compound, symmetry, system, theory, remark, result, measured
ZnSiBi₂, P4/mmm, -, GGA-PBEsol, -, atomic volume 23.1 Å3/atom, -
beta-tridymite silicon dioxide, -, -, PBE0@PBE, -, calculated E_gap 7.94 eV, "SiO2 (α-quartz, P3121): band gap 8.9 eV"
GaAl₂P₂As, Cm, -, GFN1-xTB (tight binding), -, frequency of the lowest Γ-point optical mode (negative values denote imaginary frequencies) 52.32 cm-1, -
Al₅PAs₄, R3m, -, GGA-PBEsol, -, calculated smallest valence-to-conduction band gap at the same k-point 1.971 eV, -
FePt₂Ni, Cmmm, -, GGA-PBEsol, -, density of states within about 0.4 eV of the Fermi energy 1.175 states/eV per atom; largest on-site spin moment 2.946 μB, -
A15 Mo3Ga, Pm-3n, +0.75% uniaxial strain along [001], GGA-PBE, -, "density of states within about 0.2 eV of the Fermi energy 0.462 states/eV per atom; strain energy per atom 0.889 meV atom⁻¹; σ (uniaxial, tension positive) 2.676 GPa", -
AlBN₂, P3m1, +2.4% uniaxial strain along [0001], CHGNet 0.3.0 (machine-learned potential), -, frequency of the lowest Γ-point optical mode (negative values denote imaginary frequencies) 103.0 cm-1, -
Sc₂GaN₃, P4/mmm, -, DFT-LDA, doubtful: it includes the strain energy of another functional's geometry, formation energy -1.60 eV atom⁻¹, -
L12-ordered AgAu₃, -, -, WC, -, formation energy -0.05 eV atom⁻¹, -
CrSO3F, Pnma, -, r²SCAN, -, magnetization M 0.00 μ_B/atom, -
Gd₁₂Co₆Sn, Im-3, -, PBE+U, -, largest on-site spin moment 7.000 μB, -
hexagonal tungsten disilicide, -, -, HSE, -, calculated E_gap 0.46 eV, "WSi2 (hexagonal, P6222): band gap 0.4 eV (film, from temperature dependence of resistivity, resistivity versus temperature)"